Computed values

compound & symmetry & case & theory & remark & theoretical energy gap [eV] & experimental value \\
\hline
α-HgS & - & -1.5% (10-10) biaxial strain & DD-r2SCANH & - & 2.24 & unstrained HgS (P3121): band gap = 2.1 eV (red form) \\
Zr$_6$AgIn & Pm-3 & - & SCAN+rVV10 & - & 0.00 & - \\
Hf$_2$W$_3$Mn & R-3m & in the Hf$_2$Cr$_3$Mn lattice & AM05 & - & 0.00 & - \\
NbCo$_2$Cu & Fm-3m & +1.5% (001) biaxial strain & HSE & - & 0.00 & - \\
BClBrI & P2$_1$/m & - & rVV10 & - & 3.01 & - \\
ordered BaPtZn$_{0.25}$Cd$_{0.75}$ & Imm2 & - & GGA-PBEsol & - & 0.00 & - \\
TiZrGe & Ima2 & on the lattice of TiNbGe & HSE & - & 0.00 & - \\
ordered Sc$_{0.5}$Ga$_{0.5}$N & Cm & uniaxially strained by -2% along [010] & HSE & - & 3.18 & - \\
Ti$_3$SeS$_5$ & R3 & - & rVV10 & - & 0.00 & - \\
Al2PSb & Pmc21 & - & DD-RSH-CAM & - & 1.49 & - \\
Ge$_2$O & P-3m1 & - & GGA-PBEsol & doubtful: it relaxed to a cell whose proportions differ from the given one's by over 8% & 0.00 & - \\
CdHfF$_6$ & Fm-3m & - & HSE & - & 8.06 & - \\
Cu$_7$In & Fm-3m & in the Pt$_7$In lattice & HSE & - & 0.00 & - \\
Sc$_2$ZnIn & Fm-3m & in the Sc$_2$ZnAl lattice & HSE & - & 0.00 & - \\
Li$_3$ErBi$_2$ & P-3m1 & - & GGA-PBEsol & - & 0.00 & - \\
CuTe$_2$S & Cm & in the AgTe$_2$S lattice & HSE & - & 0.00 & - \\